Task: estimate the r2SCAN meta-GGA result for the (100) NiPdCo surface (C2/m) (film thickness 5.3 Å).
Answer: work function 4.6 eV

Q: What does r2SCAN meta-GGA give for the (100) NiPtFe2 surface (I-4m2) (film thickness 7.3 Å) (remark: doubtful: it includes the strain energy of another functional's geometry)?
A: The surface energy is 2.3 J/m².